First-principles data

Calculations on the monoclinic Ru2Si (20-1) surface (C2/m) (RuSi-terminated, with Ru beneath) with r2SCAN meta-GGA yield a mean in-plane tensile surface stress of 4.2 N/m.
Calculations on the tetragonal ZrPtZn5 (001) surface (P4/mmm) (terminated by a half-occupied layer of Pt, with 2 Zn beneath) with r2SCAN meta-GGA yield a mean in-plane tensile surface stress of 1.5 N/m.
With r2SCAN meta-GGA, we obtain for the Heusler Ru2NbAl (110) surface (Ru2NbAl-terminated, with Ru2NbAl beneath) a mean in-plane tensile surface stress of 3.5 N/m.
Calculations on the tetragonal La2Sb (110) surface (I4/mmm) (terminated by a half-occupied layer of La, with LaSb beneath) with r²SCAN+rVV10 yield a mean in-plane tensile surface stress of 0.7 N/m.
With r²SCAN+rVV10, we obtain for the rhombohedral CdGaSbS (11-20) surface (R3m) (CdGaSbS-terminated, with CdGaSbS beneath) a mean in-plane tensile surface stress of 0.3 N/m.
With r²SCAN+rVV10, we obtain for the (010) surface of La6SnP4 (Cmcm) (ending in 2 La over LaSn) a mean in-plane tensile surface stress of -0.6 N/m.
With r2SCAN meta-GGA, we obtain for the (110) surface of B2 YIn (Pm-3m) (ending in YIn over YIn) a mean in-plane tensile surface stress of 1.5 N/m.
With r²SCAN+rVV10, we obtain for the triclinic C3H8Cl5N2NaO2Os (101) surface (P-1) (H-terminated, with O beneath) a mean in-plane tensile surface stress of 0.0 N/m.
Calculations on the (10-1) surface of Cu(IO3)2 (P21) (ending in O (out of IO) over O, I (out of IO) and IO) with r2SCAN meta-GGA yield a mean in-plane tensile surface stress of 0.8 N/m.
With r2SCAN meta-GGA, we obtain for the tetragonal Th2Au (110) surface (I4/mcm) (terminated by a half-occupied layer of Th, with Th beneath) a mean in-plane tensile surface stress of 0.7 N/m.
Calculations on the (110) surface of SrPdGa3 (Cmcm) (ending in Pd over Sr) with r2SCAN meta-GGA yield a mean in-plane tensile surface stress of 0.0 N/m.
Calculations on the (101) surface of Ti2V2Ru (I4/mmm) (ending in Ti over V) with r2SCAN meta-GGA yield a mean in-plane tensile surface stress of 2.4 N/m.